Simulation summary

- C4H5N2O3P [P21/c], at 3 GPa: AK13 (remark: doubtful) harmonic average of the effective mass of holes over crystal directions 4.434 m0
- Nb3Se8Zr [R-3m, no. 166], -2.4% (0001) biaxial strain: MS-PBEl electronic DOS in a window of about ±0.4 eV centered on the Fermi energy 0.483 states/eV per atom